{"compound": "GaAl2P3", "space_group": "P3m1", "method": "DFT (PBEsol)", "bulk modulus B [GPa]": 86}
{"compound": "boron nitride (BN)", "space_group": "Fm-3m", "method": "PET-OMAD-S (machine-learned potential)", "bulk modulus B [GPa]": 372, "measured": "BN (zinc blende, F-43m): bulk modulus 400 GPa (300 K, adiabatic, derived from elastic constants)"}
{"compound": "face-centered cubic metallic silver", "method": "rev-vdW-DF2", "bulk modulus B [GPa]": 105, "measured": "bulk modulus 100.7 GPa (300 K)"}
{"compound": "Al3NPAs", "space_group": "P3m1", "method": "DFT-LDA", "bulk modulus B [GPa]": 96}
{"compound": "InGa2AsSb2", "space_group": "I-4m2", "system": "in the unit cell of InGa2PSb2", "method": "PET-MAD-S 1.6 (machine-learned potential)", "bulk modulus B [GPa]": 59}
{"compound": "RbCdScN2", "space_group": "P-4m2", "method": "DFT (PBE)", "bulk modulus B [GPa]": 45}
{"compound": "Sr2ZrTiO6", "space_group": "P4/mmm", "method": "DFT (PBEsol)", "bulk modulus B [GPa]": 174}
{"compound": "ordered W0.2Mo0.8S2", "space_group": "Cm", "method": "GFN1-xTB (tight binding)", "bulk modulus B [GPa]": 54}
{"compound": "Sr3FeTeO7", "space_group": "I4mm", "method": "CHGNet 0.3.0 (machine-learned potential)", "bulk modulus B [GPa]": 90}
{"compound": "InAlN2", "space_group": "P3m1", "method": "SevenNet-0 (machine-learned potential)", "bulk modulus B [GPa]": 160}
{"compound": "ordered PtGe0.5Si0.5", "space_group": "Pmc2_1", "method": "MACE-MPA-0 (machine-learned potential)", "bulk modulus B [GPa]": 170}
{"compound": "Ti4CN3", "space_group": "Pm-3m", "method": "DFT (PBE)", "bulk modulus B [GPa]": 272}
{"compound": "ScNO4", "space_group": "I4_1/amd", "method": "DFT-LDA", "bulk modulus B [GPa]": 157}
{"compound": "ordered Mg0.25Cd0.25Zn0.5O", "space_group": "P3m1", "method": "SevenNet-0+D3(BJ) (machine-learned potential)", "bulk modulus B [GPa]": 119}
{"compound": "MgZnSnO4", "space_group": "Imma", "method": "rigid-ion Morse (force field)", "bulk modulus B [GPa]": 153}
{"compound": "Pt3CoGe2Si2", "space_group": "Pm", "method": "PET-OMat-S (machine-learned potential)", "bulk modulus B [GPa]": 164}
{"compound": "CaAl2", "space_group": "I4/mmm", "method": "PET-OMAD-S (machine-learned potential)", "bulk modulus B [GPa]": 44, "measured": "CaAl2 (Fd-3m): bulk modulus 47 GPa"}
{"compound": "Cd2ZnTe3", "space_group": "P3m1", "method": "r2SCAN meta-GGA", "bulk modulus B [GPa]": 43}
{"compound": "marcasite-type RuAs2", "space_group": "Pnnm", "method": "r2SCAN meta-GGA", "bulk modulus B [GPa]": 164}
{"compound": "ordered MgHf0.5Zr0.5O3", "space_group": "P4/mmm", "method": "MACE-MPA-0 (machine-learned potential)", "bulk modulus B [GPa]": 178}
{"compound": "InBNSb", "space_group": "R3m", "method": "PET-OMat-S (machine-learned potential)", "bulk modulus B [GPa]": 83}
{"compound": "Cd3STe2", "space_group": "P3m1", "method": "Stillinger-Weber (force field)", "bulk modulus B [GPa]": 48}
{"compound": "Hf2TiC2N", "space_group": "I4mm", "method": "PET-MAD-S 1.6 (machine-learned potential)", "bulk modulus B [GPa]": 219}
{"compound": "Nb3AsP2", "space_group": "Cm", "method": "PET-MAD-S 1.6 (machine-learned potential)", "bulk modulus B [GPa]": 166}